Q: What does r2SCAN+U+rVV10 give for monoclinic RbBiCoCl$_6$ (C2, No. 5)?
A: The valence-band effective DOS at 300 K is 2.6e+20 per cm³, the VB1–VB2 splitting in the spin channel of the VBM is 0.38 eV and the energy distance to the opposite-spin VBM is 0.17 eV.

Task: estimate the r2SCAN result for orthorhombic Np$_3$Se$_5$ (Pnma, No. 62).
Answer: valence-band effective DOS at 300 K 6.9e+19 per cm³, VB1–VB2 splitting in the spin channel of the VBM 0.00 eV and energy distance to the opposite-spin VBM 0.52 eV

Task: estimate the r2SCAN+rVV10 result for monoclinic Cs$_2$KNbBr$_6$ (C2/m, No. 12).
Answer: valence-band effective DOS at 300 K 2.4e+20 per cm³, VB1–VB2 splitting in the spin channel of the VBM 0.04 eV and energy distance to the opposite-spin VBM 2.29 eV

Q: What does r2SCAN+rVV10 give for trigonal TlMgNpBr$_6$ (P$\bar{3}$1c, No. 163)?
A: The valence-band effective DOS at 300 K is 1.4e+21 per cm³, the VB1–VB2 splitting in the spin channel of the VBM is 0.00 eV and the energy distance to the opposite-spin VBM is 1.17 eV.